DFT results

* single In atom on suspended 1H-MoS$_2$ monolayer with a 21.8° 5-7 tilt grain boundary having Mo-Mo bonds: RPBE on r2SCAN+rVV10 geometries (remark: not checked against measurements) barrier to cross the sheet from its landing position 3.60 eV
* clean GaSb(110) with adsorbed HF, undissociated, 0.63 molecules/nm²: HSE06-D3//r2SCAN+rVV10 (remark: the same calculation in r2SCAN+rVV10 missed its lab check) E$_{ads}$ (negative for stable adsorption) -0.40 eV
* gaseous Fe(C4H6)(CO)2, name: (butadiene)dicarbonyliron: B2GP-PLYP-D3(BJ)//ωB97X-D3(BJ) (remark: not checked against measurements; spin-contaminated) anion VDE 2.17 eV
* amorphous Ga$_2$O$_3$, Ga atom (bonded to 4 O; to 5 O without the defect; 2.44 Å from the defect) at an O vacancy (charge +2; the missing O was bonded to 3 Ga; nearest metals Ga at 1.8 Å, Ga at 2.2 Å, Ga at 2.4 Å, Ga at 2.4 Å and Ga at 3.2 Å): r²SCAN (remark: such values missed their lab check; a learned potential made the glass; includes a lasting rearrangement of the glass) ⁷¹Ga quadrupole coupling constant (C_Q) 14.1 MHz, quadrupolar asymmetry 0.21
* outward hopping of atomic H at the Ru(0001) facet, 1.7 H/nm², subsurface (≤ 2.15 Å deep) → surface, most stable site of each, w/o tunneling: RPBE + harmonic transition-state theory on rescaled rev-vdW-DF2 geometries and vibrations (remark: almost no barrier, so only a formal rate) base-10 logarithm of the rate constant in s⁻¹ at 200 °C 12.8, base-10 logarithm of the rate constant in s⁻¹ at 300 °C 12.9, base-10 logarithm of the rate constant in s⁻¹ at 400 °C 12.9
* gas-phase oxidative addition of N$_2$H$_4$ to RhCl(CO)$_2$ to form Rh(NH$_2$)$_2$Cl(CO)$_2$: CCSD(T)//ωB97X-D3(BJ) (remark: the same calculation in ωB97M-V missed its lab check on transition metals' reaction enthalpies) reaction enthalpy ΔH$_r$ (298 K) -50.3 kJ/mol
* amorphous indium gallium zinc oxide with an atomic ratio of In:Ga:Zn = 1:3:2, O atom (bonded to 1 In and 2 Ga; 3.87 Å from the defect) at an O vacancy holding two H (charge +2; as one H on metal and a hydroxyl; the missing O was bonded to 1 In, 1 Ga and 2 Zn; nearest metals Ga at 1.7 Å, Zn at 2.1 Å, Zn at 2.3 Å, In at 2.8 Å and Ga at 3.5 Å): r²SCAN (remark: such values missed their lab check; a learned potential made the glass) ¹⁷O quadrupole coupling constant (C_Q) 4.32 MHz, quadrupolar asymmetry 0.18
* α-gallium nitride, complex of a substitutional oxygen impurity at the nitrogen site and a nitrogen-site vacancy, most stable configuration of each charge state: DD-r2SCAN (remark: not checked against measurements) defect relaxation volume in charge state +1 at E$_F$ = E$_{VBM}$ -1.2 Å^3, V$_{rel}$ (q = +1, E$_F$ = CBM) 4.9 Å^3, biaxial strain coefficient of the formation energy ((001) plane, tensile strain positive) in charge state +1, Fermi energy at the valence-band maximum 15 meV/%, strain derivative of the defect formation energy for uniaxial stress along [100] (tensile strain positive), charge state +1, E$_F$ at the VBM, minimum over defect orientations -13 meV/%, strain coefficient of the formation energy (tension positive) for uniaxial loading along [100] with free lateral relaxation, most positive over orientations, charge +1, Fermi level at E$_V$ 42 meV/%
* amorphous InGaZnO4, In atom (with a share of the trapped electrons; neighbours O at 2.17, 2.18, 2.22 and 2.25 Å; nearest metal In at 2.94 Å; 3.19 Å from the defect) at interstitial H (charge -1; as a hydroxyl; nearest metals Zn at 2.2 Å, Ga at 2.2 Å, Ga at 2.6 Å, Zn at 2.8 Å and In at 3.1 Å): r²SCAN (remark: such values missed their lab check, which had only other elements; a learned potential made the glass; metals trap two of the electrons, and in HSE06 such forms are almost never as stable as charge +1; includes a lasting rearrangement of the glass) ¹¹⁵In quadrupolar coupling constant C_Q 240 MHz, quadrupolar asymmetry 0.40
* cubic dysprosium oxide, zinc at an interstitial site: HSE06 (remark: a lower state may be missing; this method missed its lab check) highest thermodynamically stable charge state 2 e
* unsupported 6-cation-layer slab model of the (100) surface of cubic fluorite CeO$_2$ (Fm-3m), with 2 adsorbed H$_2$O per face in a 29 Å² surface unit cell: one-shot HSE06 on r2SCAN+rVV10 orbitals and geometries (remark: not checked against measurements; sensitive to the arrangement of H; one-shot gaps come out too wide in this compound; the k-mesh can miss a band edge) E$_{ea}$ relative to the bulk conduction-band edge (mean of both sides) 2.40 eV
* gaseous MoF2(OH)⁻, triplet, anion of: difluoro(hydroxo)molybdenum: PBE0-D3(BJ)//ωB97X-D3(BJ) (remark: the singlet is spin-contaminated, so the true gap is probably about twice this; a ground state's spin is unsure) singlet–triplet electronic energy gap (E$_S$ − E$_T$) 0.40 eV
* a-SiO$_2$/a-InGaZnO$_4$ interface with a nearby oxygen vacancy, 1.2 Å from interface 2 in a-InGaZnO$_4$, coordinated by 3 In: HSE06 (remark: one site in one model; a metastable level; the glass itself may hold the carrier; not converged with the cell's size; an unsure charge correction; this method missed its lab check) -1/-2 trap level above the valence band edge of amorphous InGaZnO$_4$ 2.59 eV, trap level (-1/-2) below E$_C$ of a-InGaZnO$_4$ 0.03 eV, -1/-2 trap level above the valence band edge of amorphous SiO$_2$ 3.75 eV, trap level (-1/-2) below E$_C$ of a-SiO$_2$ 3.72 eV
* Si-O acid hydrolysis of SiF$_3$-OSi(NH$_2$)$_3$ (SiON cluster model) by H$_3$O⁺(aq), 3 extra explicit H2O, [etchant] = 1 M, associative pathway: r2SCAN-D4/SMD//B3LYP-D4 (remark: this method missed its lab check; no saddle was found, so a constrained structure stands in for it) Gibbs energy of activation Δ‡G for TS1 measured from the isolated reactants (formation of the Si-O bond, 25 °C) 0.1 kJ/mol
* OH-functionalized amorphous SiO$_2$ (4.1 groups/nm²), reaction O-H* + SiH2(NHtBu)2 → O-SiH(NHtBu)2* + H2 (first ligand exchange), 1.45 nm² supercell: r2SCAN+rVV10 (remark: one patch of a glass that a learned potential made) ε$_{HOMO}$ of the starting slab relative to the vacuum level -8.14 eV, E$_{LUMO}$ − E$_{vac}$ of the slab before reaction -1.94 eV, out-of-plane dipole moment change per cell from the starting surface to the transition state (outward positive) 0.13 e Å
* pre-reaction complex of the gas-phase protolysis NbF$_5$ + CH$_3$OH → Nb(CH$_3$O)F$_4$ + HF, calculated as a singlet: PBE0-D3(BJ)//ωB97X-D3(BJ) (remark: not checked against measurements) enthalpy relative to the separated reactants at 298 K -85.6 kJ/mol
* initially bare InP(110), after adsorbing 10.9 H per nm², 1.47 nm² cell: r2SCAN+rVV10 (remark: a rebuilt layer, which a real surface needn't reach) mean net atomic charge (Bader) before modification, surface P that gains 1 added H neighbors -0.86 e, post-modification mean Bader charge of surface P bound to 1 added H -0.17 e, mean interatomic distance, prior to modification, along the P–In back bonds that stay intact, for surface P binding 1 added H 2.535 Å, ⟨d(P–In)⟩ of the intact back bonds after modification for surface P bonded to 1 of the added H atoms 2.572 Å
* Al adatom on the (331) surface of fcc Al, without surface reconstruction: r2SCAN + transition-state theory with r2SCAN vibrations (remark: this method missed its lab check) decimal logarithm of the defect diffusivity in cm²/s for surface migration across [-110] at 300 °C -8.6, decimal logarithm of the surface diffusion product δD_s in cm³/s at 100 °C, across [-110] -24.0, decimal logarithm of the surface diffusion product δD_s in cm³/s at 300 °C, across [-110] -19.0, decimal logarithm of the surface diffusion product δD_s in cm³/s at 400 °C, across [-110] -17.6
* Si-O bond breaking by HF(aq) plus H$_3$O⁺(aq) in SiO$_2$ modeled as a Si(OH)$_3$-OSi(OH)$_3$ cluster, extra explicit H2O: 3, etchant: 1 mol/L, preassociated, mechanism: associative, path: alternative to lowest found: r2SCAN-D4/SMD//B3LYP-D4 (remark: this method missed its lab check) activation free energy at 25 °C (largest rise from the reactants or any earlier minimum) 52.0 kJ/mol
* hexafluoroacetylacetone (enol) adsorbed on bare anatase TiO2(101), coverage 0.86 per nm², reacted: split into C5HO2F6 (on Ti) and H (on O), 1 O-H bond opened: r2SCAN+rVV10 (remark: not checked against measurements; other products may be lower) reactive chemisorption energy, gas-phase reference (negative = exothermic) -1.56 eV
* gaseous (CH3)2NCH2C(O)CH3: ωB97M-V//ωB97X-D3(BJ) (remark: not checked against measurements) adiabatic ionisation energy 7.63 eV
* regular C-C bond with added 2 F near the interface of SiO2 on the polar faces of 4H-SiC (model 4), depth 1.1 Å in the 4H-SiC, SiO$_2$ on Si-face (0001), interface 1: HSE06 (remark: one site in one model; the passivant doesn't stay bonded at the defect) total spin moment in charge state -2 0.00 μB
* reaction of F⁻ with the SiGe oxide cluster model SiF$_3$-OGe(OH)$_3$ that breaks the Si–O bond in aqueous solution, 3 extra explicit H2O, [etchant] = 1 M, associative pathway: B3LYP-D4/C-PCM (remark: this method missed its lab check) Gibbs free energy increase at 25 °C between the two points that define the ωB97M-V barrier 41.0 kJ/mol
* aluminum nitride (P6$_3$mc), ordered alloy with Ca substituting for 1 of 8 Al atoms, wurtzite structure, neutral Al7CaN8 cell of symmetry Cm, in tension along [0001], other stresses relaxed: r²SCAN (remark: not checked against measurements; the cell distorts with no load, and only one orientation of that was followed; earlier instabilities weren't tested) ideal tensile strength (ITS, first local maximum in true stress) 30.3 GPa, engineering tensile strain at peak stress 12.5 %, relative change in theoretical tensile strength σ$_{th}$ vs. the pure host -29.2 %